First-principles data

formula & symmetry & case & theory & remark & result \\
\hline
clean Co(0001) surface & - & reaction MoO2Cl2 → MoO2Cl* + Cl* at a full inhibitor layer of aniline (bound by aniline → C6H6N* + ½ H2; 2.0 per nm²), less one molecule per cell,, slab cell with a surface area of 1.47 nm² & rev-vdW-DF2//r2SCAN+rVV10 & not checked against measurements & E(adsorbed products) − E(separated reactants) -2.71 eV \\
zinc-blende-type GaN alloyed with Sr and Sn at cation fractions of 25% and 25%, respectively & - & unstressed, disorder represented by a single Ga$_{24}$Sr$_{12}$Sn$_{12}$N$_{48}$ quasirandom cell & HSE06 on r2SCAN+rVV10 geometries & not checked against measurements & VBM relative to wurtzite, aligned at the anions -0.02 eV; shift of the conduction band minimum from its wurtzite-phase value, referenced to the anions 0.05 eV \\
surface reaction Cu(CH$_3$C(CH$_2$)CH$_3$)(ads) → Cu(ads) + CH$_3$C(CH$_2$)CH$_3$(ads) on θ-CuAl$_2$(001), Al-terminated & - & - & harmonic transition-state theory on optB88-vdW//rev-vdW-DF2 & the same calculation in rev-vdW-DF2 missed its lab check on barriers; the surface itself rearranges; the saddle has no imaginary mode on a rigid slab; the saddle is mainly another motion than the bond's breaking & log10 of the reverse rate constant in s⁻¹ at 300 °C, per site at unit coverages 5.6 \\
the gas-phase dissociation SiO(OH) → SiO + OH & - & - & ωB97M-V//ωB97X-D3(BJ) & not checked against measurements & BDE(0 K) 2.48 eV \\
initially bare wurtzite ZnO(10$\bar{1}$0) with 0.7 O per 100 Å² each replaced by 2 F & - & removal of one surface atom as ZnF2(g), A = 1.34 nm² per surface cell & rev-vdW-DF2//r2SCAN+rVV10 & not checked against measurements; an upper bound & minimum removal energy over the sites sampled, any ligands coming from the surface 3.58 eV \\
clean W(110) surface & - & NH3 adsorbed on a full inhibitor layer of butanethiol (bound by BuSH → C4H9* + S* + ½ H2; 2.7 per nm²), slab cell with a surface area of 1.48 nm² & r2SCAN+rVV10 & includes a rearrangement of the surface & closest N···W contact, N of the molecule to W of the surface 2.30 Å; net molecular charge in the adsorbed state (Bader partitioning) 0.05 e \\
orthorhombic Hf$_{0.5}$Zr$_{0.5}$O$_2$ film between (001)-oriented tungsten electrodes, with 6.0 extra oxygen atoms per square nanometer & - & Hf atom (bonded to 7 O at 2.04 to 2.40 Å; 3.0 Å into the orthorhombic Hf0.5Zr0.5O2 from the electrode's outer plane that the polarization points away from) in a stack & PBEsol ΔSCF on r2SCAN geometries & atoms' shifts narrowly missed their lab check; one small model of the interface; the stack has a lower, rebuilt form; the shift's zero is unsure by a few tenths of an eV; the frozen core made Hf's shifts 21% too large in test molecules & shift in hafnium 4f binding energy from the average for orthorhombic-phase Hf$_{0.5}$Zr$_{0.5}$O$_2$ lying 3 to 5.5 Å from the metal electrode -0.16 eV; initial-state part of the Hf 4f shift (relative to the mean line 3 to 5.5 Å from the metal in the orthorhombic Hf0.5Zr0.5O2) -0.16 eV; final-state (screening) part of the Hf 4f shift (relative to the mean line 3 to 5.5 Å from the metal in the orthorhombic Hf0.5Zr0.5O2) 0.00 eV \\
reaction B(SH)$_2$(g) + e⁻ → B(SH)(g) + SH⁺(g) + 2e⁻ & - & - & PBE0-D3(BJ)//ωB97X-D3(BJ) & not checked against measurements & thermochemical threshold E$_{th}$(0 K) 14.11 eV \\
gas-phase silylation Pt(MeCp)(CH3)3 + SiH2Cl2 → Pt(SiHCl2)(MeCp)(CH3)2 + CH4 & - & - & PW6B95-D3(BJ) on a saddle from the learned potential OrbMol-v2 & not checked against measurements; DFT didn't confirm this saddle & TS electronic energy relative to the isolated reactants (singlet surface, step 1 of 2) 118.6 kJ mol⁻¹ \\
In-Ga-Zn oxide (amorphous, 10:1:1 metal atomic ratio) & - & In atom (bonded to 5 O; to 6 O without the defect; 2.22 Å from the defect) at an O vacancy (charge +2; the missing O was bonded to 3 In; nearest metals In at 1.9 Å, In at 2.2 Å, In at 2.6 Å, In at 3.5 Å and In at 3.7 Å) & DFT-r2SCAN & such values missed their lab check, which had only other elements; a learned potential made the glass; the structure isn't a minimum in HSE06; includes a lasting rearrangement of the glass & ¹¹⁵In quadrupolar coupling constant C_Q -157 MHz; asymmetry parameter of the nuclear quadrupole interaction 0.40 \\
a-SiO$_2$ (4.1 OH/nm²) & - & tricarbonyl(trimethylenemethane)ruthenium adsorbed on a full inhibitor layer of 1,3-dimethylimidazol-2-ylidene (bound by IMe + H* → C5H9N2*; 0.7 per nm²), slab cell with a surface area of 1.45 nm² & ωB97M-V//r2SCAN+rVV10 & not checked against measurements; one patch of a glass that a learned potential made; the slab has a lower form & energy change on adsorption of the intact molecule (negative if bound) -0.75 eV \\
4-layer stack of WSi2N4 in AbBcBbA BcCaCcB CaAbAaC AbBcBbA stacking & - & registry given bottom first, anions in caps & DFT (LDA) & not checked against measurements & energy of the valence band top measured from the vacuum level above -4.912 eV; E$_{CBM}$ − E$_{vac}$ (top side) -3.278 eV \\
product complex of the gas-phase ligand exchange SiH2Cl2 + Al(N(CH3)2)3 → SiHCl2N(CH3)2 + AlH(N(CH3)2)2 & - & multiplicity = 1 & r2SCAN-D4//ωB97X-D3(BJ) & not checked against measurements & relative enthalpy at 298 K (vs. separated reactants) -85.8 kJ mol⁻¹ \\
(110) surface of molybdenum with a 2×1 superstructure of oxygen in threefold hollows at half-monolayer coverage & - & F atom (bonded to 3 Mo of the surface) of reacted SF6 (split into F3S (on O) and 3 × F (on Mo)), at a coverage of 0.89/nm² & r2SCAN+rVV10 & other products may be lower & minimum F–Mo bond distance to the substrate 2.09 Å; maximum bond length r$_{max}$(F–Mo_surf) 2.37 Å; vertical position with respect to the top non-H surface atom prior to adsorption 0.3 Å \\
TiN(001)–amorphous Al$_2$O$_3$–TiN(001) junction with O added at an areal density of 5.2 nm⁻² & - & N vacancy (in the electrode's outer plane; nearest its centre are O at 0.1 Å, Ti at 2.1 Å and Ti at 2.2 Å) in a stack & PBEsol on r2SCAN geometries & atoms' shifts narrowly missed their lab check; one small model of the interface; the stack has a lower, rebuilt form; includes a wider rearrangement of the stack; atoms move off their sites & change in O 1s binding energy on introducing the defect (initial-state model, single atom, lower in value of 2 kinds of site 3.0 Å from the defect centre) 0.20 eV; initial-state ΔBE(O 1s) due to the defect (single atom, higher ΔBE of 2 site types 3.0 Å from defect center) 1.90 eV \\
single Cu atom inserted into the a-Si:H network at 10 at.% H & - & charge state q = 0, lowest-energy site per supercell, averaged over supercells & DD-PBE0 on r2SCAN geometries & not checked against measurements; a learned potential made the glass; charge or spin leaves the guest in some cells; the glass settled further in some cells & solution energy relative to a free Cu atom -3.14 eV \\
AlN(0001) with 3/4 ML NH$_2$ and 1/4 ML NH$_3$ on the top-layer Al atoms & - & MoO2Br2 adsorbed, slab cell with a surface area of 1.00 nm² & HSE06-D3(BJ)//r2SCAN+rVV10 & not checked against measurements; includes a surface proton's move; the polar slab has an unscreened field & energy change on adsorption of the intact molecule (negative if bound) -1.14 eV \\
bare α-Al2O3(0001) & - & C atom (bonded to 3 H and Si; C-Si 1.85 Å; one of 2 alike) of intact adsorbed SiMe3(OMe), coverage 0.73 per nm² & PBEsol ΔSCF on r2SCAN+rVV10 geometries & not checked against measurements; at best metastable, as a reacted form is lower & core-level C 1s binding-energy shift (relative to C bonded to 3 H and Si in gaseous SiMe3(OMe)) -0.29 eV \\
the aqueous cleavage of the Si-N bond of Si(NHSiH3)2F-NHSiH3 (a cluster model of silicon nitride) by water (helped by NH4⁺) & - & 3 further explicit waters, etchant at 1 mol/L, associative path & LC-ωPBE-D3(BJ)/SMD//B3LYP-D4 & this method missed its lab check & ΔG$_{RC}$ relative to isolated reactants (T = 25 °C) 30.4 kJ mol⁻¹; ΔG$_{TS1}$ relative to the sum of the isolated reactants (Si–O bond making, T = 25 °C) 60.4 kJ mol⁻¹; relative free energy ΔG of the adduct IM1 at 25 °C (separated reactants taken as zero) 43.1 kJ mol⁻¹; Gibbs free energy of the second intermediate (adduct) relative to the separated reactants at 25 °C 69.7 kJ mol⁻¹; Gibbs free energy of the third intermediate (adduct) relative to the separated reactants at 25 °C 67.7 kJ mol⁻¹; ΔG(separated reactants → adduct Int4) at 25 °C 18.7 kJ mol⁻¹ \\
tetragonal Al$_3$Ru$_2$ & I4/mmm & interstitial oxygen diffusion & r2SCAN+rVV10 on rescaled r2SCAN geometries & not checked against measurements & E$_m$ in the (001) plane (w/o ZPE) 0.34 eV; diffusion barrier in the (001) plane with r2SCAN zero-point correction 0.30 eV \\
aqueous cleavage of the Ge-F bond of [GeF5-F]²⁻ by water (helped by HF) & - & 3 additional explicit water molecules, 1 M etchant, dissociative pathway & B3LYP-D4/C-PCM & this method missed its lab check; continuum solvation is poor at so high a charge & Gibbs free energy rise ΔG (25 °C, between the two barrier-defining points of ωB97M-V) 87.9 kJ mol⁻¹ \\
aqueous cleavage of the Si-O bond of SiF2-O in the ring SiF2O(SiH2O)3 (a cluster model of SiO2) by OH⁻ & - & 3 added explicit waters, c(etchant) = 1 mol/L, along the associative path & r2SCAN-D4/SMD//B3LYP-D4 & this method missed its lab check; the change with temperature is unreliable & log10 of the Eyring rate constant per bond (s⁻¹) at 80 °C and 1 M etchant 4.6 \\
fluorinated β-Ga$_2$O$_3$(010) with 11.6×10¹⁴ F/cm² & - & ligand transfer F* + HI → I* + HF, which hands I to a top Ga atom (originally bonded to 3 F and 2 O), A = 1.37 nm² per surface cell & RPBE//r2SCAN+rVV10 & not checked against measurements; the ligand ends on another atom; the surface is metastable, as it has a lower form & reaction energy from the separated reactants to the separated products -0.36 eV; reaction energy of the product desorption step 0.10 eV \\
Ru at the Σ9 (221)[1-10] symmetric tilt grain boundary in fcc Cu & - & one solute atom per 0.77 nm² & DFT-r2SCAN & only its sign was checked against measurements & effect of solute on work of separation, per solute atom, Rice-Wang (positive = cohesion-enhancing, negative = embrittling), ground-state solute site on either fracture surface 0.05 eV; Δ(2γ_int), solute at its most stable site on either fracture surface 0.01 J m⁻² \\
As dangling bond (backed by one Al, one Ga and one In) near the interface of Al$_2$O$_3$ on As-terminated In$_{0.5}$Ga$_{0.5}$As(001) & - & 1.0 Å into the In0.5Ga0.5As from interface 2, the lower As-terminated (001) face of In0.5Ga0.5As against Al2O3, total charge 0, reaction: As-H → bare As + H in a nearby bond & r2SCAN + harmonic transition-state theory & one path at one site in one model; the bonds that change differ from those named; the products have a lower arrangement; only H's modes are counted; no tunnelling; not checked against measurements & deuterium kinetic isotope effect (k$_H$/k$_D$) for the backward reaction at 125 °C 2.7; deuterium kinetic isotope effect (k$_H$/k$_D$) for the backward reaction at 400 °C 1.9 \\
bond scission of adsorbed MoO(OH) that gives MoO* and OH* on Si-terminated MoSi$_2$(112) with the tetragonal crystal structure & - & - & RPBE//rev-vdW-DF2 & - & forward activation barrier from the adsorbed reactant 0.90 eV \\
reaction Ti(N(CH3)2)3(NH2)(Cp)* → Ti(N(CH3)2)2(NH2)(Cp)* + N(CH3)2* on N/Ti-terminated TiN(100) & - & - & rev-vdW-DF2 & - & r(Ti···N) of the scissile bond in the transition structure 2.72 Å; modulus of the imaginary harmonic frequency of the transition structure on a rigid slab 110 1/cm; net charge on the adsorbate at the saddle point (Bader partitioning) -0.70 e; zero-point energy contribution to the forward activation barrier -0.12 eV \\
the Σ11 (332)[1-10] symmetric tilt grain boundary in diamond-cubic Si & - & - & DFT-HSE06 & not checked against measurements; may depend on the cell's size & work of separation (W$_{sep}$) 2.94 J m⁻² \\
cubic cobalt aluminide (CoAl) & Pm$\bar{3}$m & Cl trapped at a vacancy of Al & RPBE on rescaled r2SCAN geometries & not checked against measurements; run without spin, though r2SCAN would give the crystal moments; the small cell strains the interstitial, raising its energy & log₁₀ c$_v$ for 50% Cl trapping at 100 °C (c$_v$ in vacancies per host atom) -65.6; log₁₀ c$_v$ for 50% Cl trapping at 400 °C (c$_v$ in vacancies per host atom) -36.7; log₁₀ c$_v$ for 50% Cl trapping at 800 °C (c$_v$ in vacancies per host atom) -23.3 \\
cubic boron arsenide & - & Ti$_\text{B}$ center, neutral charge state, 1 unpaired electron, off-site Ti, resembling a vacancy–interstitial pair & HSE06 (partly with r2SCAN force constants) + T-matrix and Boltzmann transport & the same calculation in r2SCAN missed its lab check; leaves out scattering by the defect's spin or reorientation; rough, as it's largely extrapolated to long waves; rough, as its electronic state depends on the k-points & 300 K lattice thermal conductivity at a defect density of 1E21 cm-3 30.3 W/m-K \\
gaseous RuBr2 & - & name: ruthenium dibromide & binary-encounter-Bethe (BEB) theory on Hartree-Fock orbitals with an ωB97M-V threshold & not checked against measurements; Hartree-Fock's electronic state may differ from DFT's & total EI cross section (70 eV) 12.4 Å²; total EI cross section (100 eV) 11.8 Å²; total EI cross section (200 eV) 9.09 Å²; total EI cross section (500 eV) 5.25 Å²; total EI cross section (1000 eV) 3.17 Å² \\
Si(001)-(2×1), bare except at the reaction site & - & reaction PH2* → PH* + H* (decomposition of an adsorbed fragment; the group's H moves to a surface Si atom that is two bonds from its site, and its P atom bonds to a surface Si atom that is two bonds from its site) at the two atoms of one dimer (Si-PH2 and Ge-H), lateral cell area of 2.36 nm² & HSE06-D3(BJ)//r2SCAN+rVV10 & r2SCAN+rVV10 missed its lab check on barriers; a bare dimer is flat rather than buckled in some state; a spin crossing wasn't calculated; its electronic state is in doubt & E$_{act}$ 1.17 eV; reverse barrier height E$_b$,rev 1.41 eV \\